Computed values

Task: estimate the r2SCAN meta-GGA result for interstitial Ag (Agᵢ) diffusion in hafnium zirconium oxide (HfZrO₄) (space group Pc) (an ordered alloy, path: the lowest for long-range travel along one line, charge +1) (remark: a rival form or path lies close; not checked against measurements).
Answer: migration volume (positive if pressure raises the barrier) 3.4 Å^3, slope of migration energy vs. tensile biaxial strain in the (001) plane -145 meV/% and dE_m/dε (uniaxial stress ∥ [100], tensile ε > 0) -88 meV/%

Task: estimate the r2SCAN meta-GGA result for diffusion of C-site O via C vacancies in 3C-SiC (path: the lowest for long-range travel, charge +2) (remark: a rival form or path lies close; not checked against measurements).
Answer: migration volume (positive if pressure raises the barrier) 4.8 Å^3, biaxial strain sensitivity of the activation energy for migration, (001) plane, tension positive, signed minimum over orientations -204 meV/%, dE_m/dε for in-plane biaxial strain, (001) plane (ε > 0 in tension, max. over orientations) -20 meV/%, min. dE_m/dε over orientations (uniaxial stress ∥ [110], tensile ε > 0) -165 meV/% and upper limit over orientations of the slope of hopping barrier versus tensile strain, uniaxial loading along [110] 130 meV/%

Task: estimate the DD-r²SCAN result for diffusion of O-site N via O vacancies in hexagonal La₂O₃ (space group P-3m1) (path: the lowest for long-range travel within one plane, charge -1) (remark: a rival form or path lies close; not checked against measurements).
Answer: migration volume (positive if pressure raises the barrier) 3.8 Å^3, slope of migration energy vs. tensile biaxial strain in the (001) plane 30 meV/%, min. dE_m/dε over orientations (uniaxial stress ∥ [100], tensile ε > 0) -4 meV/% and upper limit over orientations of the slope of hopping barrier versus tensile strain, uniaxial loading along [100] 25 meV/%

Task: estimate the DFT (PBEsol) result for diffusion of O-site S via O vacancies in m-HfO₂ (path: the lowest for long-range travel within one plane, charge 0) (remark: a rival form or path lies close; not checked against measurements).
Answer: migration volume (positive if pressure raises the barrier) 2.9 Å^3, slope of migration energy vs. tensile biaxial strain in the (001) plane -74 meV/% and dE_m/dε (uniaxial stress ∥ [100], tensile ε > 0) -35 meV/%

Q: What does DFT (PBEsol) give for Ge migration by the vacancy mechanism in Cu (space group Fm-3m) (path: the lowest for long-range travel, on Cu's site, paired with a vacancy of Cu) (remark: a rival form or path lies close; this method missed its lab check)?
A: The migration volume (positive if pressure raises the barrier) is 1.8 Å^3, the biaxial strain sensitivity of the activation energy for migration, (111) plane, tension positive, signed minimum over orientations is -29 meV/%, the dE_m/dε for in-plane biaxial strain, (111) plane (ε > 0 in tension, max. over orientations) is -16 meV/%, the min. dE_m/dε over orientations (uniaxial stress ∥ [100], tensile ε > 0) is -58 meV/% and the upper limit over orientations of the slope of hopping barrier versus tensile strain, uniaxial loading along [100] is 24 meV/%.

Task: estimate the r2SCAN meta-GGA result for interstitial H (Hᵢ) diffusion in wurtzite BeO (space group P6₃mc) (path: the lowest for long-range travel within one plane, charge +1) (remark: a rival form or path lies close; not checked against measurements).
Answer: migration volume (positive if pressure raises the barrier) -1.6 Å^3, slope of migration energy vs. tensile biaxial strain in the (001) plane 28 meV/%, min. dE_m/dε over orientations (uniaxial stress ∥ [100], tensile ε > 0) -10 meV/% and upper limit over orientations of the slope of hopping barrier versus tensile strain, uniaxial loading along [100] 52 meV/%

Task: estimate the RPBE result for Ru migration by the vacancy mechanism in Au (space group Fm-3m) (path: the lowest for long-range travel, on Au's site, paired with a vacancy of Au) (remark: a rival form or path lies close; the same calculation in PBEsol missed its lab check).
Answer: migration volume (positive if pressure raises the barrier) 5.6 Å^3, biaxial strain sensitivity of the activation energy for migration, (111) plane, tension positive, signed minimum over orientations -27 meV/%, dE_m/dε for in-plane biaxial strain, (111) plane (ε > 0 in tension, max. over orientations) -21 meV/%, min. dE_m/dε over orientations (uniaxial stress ∥ [100], tensile ε > 0) -58 meV/% and upper limit over orientations of the slope of hopping barrier versus tensile strain, uniaxial loading along [100] 24 meV/%

Task: estimate the HSE06 hybrid DFT result for interstitial F (Fᵢ) diffusion in cubic BAs (space group F-43m) (path: the lowest for long-range travel, charge -1) (remark: a rival form or path lies close; not checked against measurements).
Answer: migration volume (positive if pressure raises the barrier) 3.4 Å^3, biaxial strain sensitivity of the activation energy for migration, (001) plane, tension positive, signed minimum over orientations -84 meV/%, dE_m/dε for in-plane biaxial strain, (001) plane (ε > 0 in tension, max. over orientations) 27 meV/%, min. dE_m/dε over orientations (uniaxial stress ∥ [110], tensile ε > 0) -154 meV/% and upper limit over orientations of the slope of hopping barrier versus tensile strain, uniaxial loading along [110] 71 meV/%

Task: estimate the DFT (PBEsol) result for diffusion of N-site O via N vacancies in titanium nitride (TiN) (path: the lowest for long-range travel) (remark: a rival form or path lies close; not checked against measurements).
Answer: migration volume (positive if pressure raises the barrier) 5.9 Å^3, biaxial strain sensitivity of the activation energy for migration, (001) plane, tension positive, signed minimum over orientations -244 meV/%, dE_m/dε for in-plane biaxial strain, (001) plane (ε > 0 in tension, max. over orientations) -131 meV/%, min. dE_m/dε over orientations (uniaxial stress ∥ [100], tensile ε > 0) -113 meV/% and upper limit over orientations of the slope of hopping barrier versus tensile strain, uniaxial loading along [100] -19 meV/%

Q: What does DFT (PBEsol) give for diffusion of Mo-site Au via Mo vacancies in Mo (path: the lowest for long-range travel) (remark: this method missed its lab check)?
A: The migration volume (positive if pressure raises the barrier) is 0.4 Å^3, the biaxial strain sensitivity of the activation energy for migration, (110) plane, tension positive, signed minimum over orientations is -60 meV/%, the dE_m/dε for in-plane biaxial strain, (110) plane (ε > 0 in tension, max. over orientations) is 60 meV/%, the min. dE_m/dε over orientations (uniaxial stress ∥ [100], tensile ε > 0) is -8 meV/% and the upper limit over orientations of the slope of hopping barrier versus tensile strain, uniaxial loading along [100] is 7 meV/%.

Q: What does DFT (PBEsol) give for interstitial C (Cᵢ) diffusion in Ru (path: the lowest for long-range travel along one line) (remark: a rival form or path lies close; this method missed its lab check)?
A: The migration volume (positive if pressure raises the barrier) is 2.1 Å^3, the slope of migration energy vs. tensile biaxial strain in the (001) plane is -275 meV/% and the dE_m/dε (uniaxial stress ∥ [100], tensile ε > 0) is -101 meV/%.

Q: What does HSE06 hybrid DFT give for interstitial Si (Siᵢ) diffusion in zinc oxide (ZnO) (path: the lowest for long-range travel within one plane, charge +4) (remark: a rival form or path lies close; not checked against measurements)?
A: The migration volume (positive if pressure raises the barrier) is 12.5 Å^3, the slope of migration energy vs. tensile biaxial strain in the (001) plane is -46 meV/%, the min. dE_m/dε over orientations (uniaxial stress ∥ [100], tensile ε > 0) is -60 meV/% and the upper limit over orientations of the slope of hopping barrier versus tensile strain, uniaxial loading along [100] is 11 meV/%.

Task: estimate the r2SCAN meta-GGA result for interstitial Ag (Agᵢ) diffusion in C (space group Fd-3m) (path: the lowest for long-range travel, charge +1) (remark: this method missed its lab check).
Answer: migration volume (positive if pressure raises the barrier) 0.1 Å^3, slope of migration energy vs. tensile biaxial strain in the (001) plane -4 meV/%, min. dE_m/dε over orientations (uniaxial stress ∥ [110], tensile ε > 0) -355 meV/% and upper limit over orientations of the slope of hopping barrier versus tensile strain, uniaxial loading along [110] 352 meV/%

Task: estimate the HSE06 hybrid DFT result for diffusion of Si-site C via Si vacancies in Si (path: the lowest for long-range travel, charge -1) (remark: a rival form or path lies close; the same calculation in r2SCAN missed its lab check).
Answer: migration volume (positive if pressure raises the barrier) -8.7 Å^3, biaxial strain sensitivity of the activation energy for migration, (001) plane, tension positive, signed minimum over orientations -197 meV/%, dE_m/dε for in-plane biaxial strain, (001) plane (ε > 0 in tension, max. over orientations) 301 meV/%, min. dE_m/dε over orientations (uniaxial stress ∥ [110], tensile ε > 0) -186 meV/% and upper limit over orientations of the slope of hopping barrier versus tensile strain, uniaxial loading along [110] 275 meV/%

Q: What does r2SCAN meta-GGA give for interstitial vanadium diffusion in Ge (path: the lowest for long-range travel, charge +1) (remark: this method missed its lab check)?
A: The migration volume (positive if pressure raises the barrier) is 8.9 Å^3, the biaxial strain sensitivity of the activation energy for migration, (001) plane, tension positive, signed minimum over orientations is -53 meV/%, the dE_m/dε for in-plane biaxial strain, (001) plane (ε > 0 in tension, max. over orientations) is -51 meV/%, the min. dE_m/dε over orientations (uniaxial stress ∥ [110], tensile ε > 0) is -36 meV/% and the upper limit over orientations of the slope of hopping barrier versus tensile strain, uniaxial loading along [110] is -16 meV/%.

Task: estimate the RPBE result for Nb vacancy migration in Nb (path: a nearest-neighbour hop) (remark: an unconfirmed saddle; the same calculation in PBEsol missed its lab check).
Answer: migration volume (positive if pressure raises the barrier) 0.0 Å^3, biaxial strain sensitivity of the activation energy for migration, (110) plane, tension positive, signed minimum over orientations -71 meV/%, dE_m/dε for in-plane biaxial strain, (110) plane (ε > 0 in tension, max. over orientations) 70 meV/% and dE_m/dε (uniaxial stress ∥ [100], tensile ε > 0) 0 meV/%

Q: What does r2SCAN meta-GGA give for diffusion of O-site N via O vacancies in baddeleyite (ZrO₂) (path: the lowest for long-range travel along one line, charge -1) (remark: a rival form or path lies close; not checked against measurements)?
A: The migration volume (positive if pressure raises the barrier) is -2.7 Å^3, the slope of migration energy vs. tensile biaxial strain in the (001) plane is 7 meV/% and the dE_m/dε (uniaxial stress ∥ [100], tensile ε > 0) is 19 meV/%.

Q: What does DFT (PBEsol) give for interstitial F (Fᵢ) diffusion in Ni (path: the lowest for long-range travel) (remark: the same calculation in RPBE missed its lab check)?
A: The migration volume (positive if pressure raises the barrier) is -0.5 Å^3, the biaxial strain sensitivity of the activation energy for migration, (111) plane, tension positive, signed minimum over orientations is 10 meV/%, the dE_m/dε for in-plane biaxial strain, (111) plane (ε > 0 in tension, max. over orientations) is 10 meV/% and the dE_m/dε (uniaxial stress ∥ [100], tensile ε > 0) is 2 meV/%.

Q: What does r2SCAN meta-GGA give for diffusion of Sc-site B via Sc vacancies in cubic Sc₂O₃ (path: the lowest for long-range travel, charge -3) (remark: a rival form or path lies close; not checked against measurements)?
A: The migration volume (positive if pressure raises the barrier) is -0.8 Å^3, the biaxial strain sensitivity of the activation energy for migration, (001) plane, tension positive, signed minimum over orientations is -131 meV/%, the dE_m/dε for in-plane biaxial strain, (001) plane (ε > 0 in tension, max. over orientations) is 216 meV/%, the min. dE_m/dε over orientations (uniaxial stress ∥ [110], tensile ε > 0) is -65 meV/% and the upper limit over orientations of the slope of hopping barrier versus tensile strain, uniaxial loading along [110] is 109 meV/%.

Task: estimate the DFT (PBEsol) result for interstitial Br (Brᵢ) diffusion in zinc-blende SiGe (space group F-43m) (an ordered alloy, path: the lowest for long-range travel, charge -1) (remark: a rival form or path lies close; not checked against measurements).
Answer: migration volume (positive if pressure raises the barrier) 0.9 Å^3, biaxial strain sensitivity of the activation energy for migration, (001) plane, tension positive, signed minimum over orientations -38 meV/%, dE_m/dε for in-plane biaxial strain, (001) plane (ε > 0 in tension, max. over orientations) 59 meV/%, min. dE_m/dε over orientations (uniaxial stress ∥ [110], tensile ε > 0) -47 meV/% and upper limit over orientations of the slope of hopping barrier versus tensile strain, uniaxial loading along [110] 76 meV/%

Task: estimate the r2SCAN meta-GGA result for diffusion of Ag-site Ru via Ag vacancies in Ag (path: the lowest for long-range travel) (remark: a rival form or path lies close; the same calculation in PBEsol missed its lab check).
Answer: migration volume (positive if pressure raises the barrier) 3.6 Å^3, biaxial strain sensitivity of the activation energy for migration, (111) plane, tension positive, signed minimum over orientations -27 meV/%, dE_m/dε for in-plane biaxial strain, (111) plane (ε > 0 in tension, max. over orientations) -23 meV/%, min. dE_m/dε over orientations (uniaxial stress ∥ [100], tensile ε > 0) -68 meV/% and upper limit over orientations of the slope of hopping barrier versus tensile strain, uniaxial loading along [100] 29 meV/%

Task: estimate the HSE06 hybrid DFT result for interstitial H (Hᵢ) diffusion in sinoite (Si₂N₂O) (path: the lowest for long-range travel along one line, charge -1) (remark: a rival form or path lies close; not checked against measurements).
Answer: migration volume (positive if pressure raises the barrier) -4.2 Å^3, slope of migration energy vs. tensile biaxial strain in the (001) plane 87 meV/% and dE_m/dε (uniaxial stress ∥ [100], tensile ε > 0) 74 meV/%

Q: What does r2SCAN meta-GGA give for diffusion of Co-site Cu via Co vacancies in CaF2-type CoSi₂ (path: the lowest for long-range travel) (remark: a rival form or path lies close; not checked against measurements)?
A: The migration volume (positive if pressure raises the barrier) is 4.4 Å^3, the biaxial strain sensitivity of the activation energy for migration, (001) plane, tension positive, signed minimum over orientations is -80 meV/%, the dE_m/dε for in-plane biaxial strain, (001) plane (ε > 0 in tension, max. over orientations) is -10 meV/%, the min. dE_m/dε over orientations (uniaxial stress ∥ [100], tensile ε > 0) is -34 meV/% and the upper limit over orientations of the slope of hopping barrier versus tensile strain, uniaxial loading along [100] is 10 meV/%.

Q: What does r2SCAN meta-GGA give for diffusion of Ga-site Zr via Ga vacancies in monoclinic Ga₂O₃ (path: the lowest for long-range travel along one line, charge -2) (remark: depends on the cell's size; a rival form or path lies close; not checked against measurements)?
A: The migration volume (positive if pressure raises the barrier) is 1.1 Å^3, the slope of migration energy vs. tensile biaxial strain in the (001) plane is 137 meV/% and the dE_m/dε (uniaxial stress ∥ [100], tensile ε > 0) is 97 meV/%.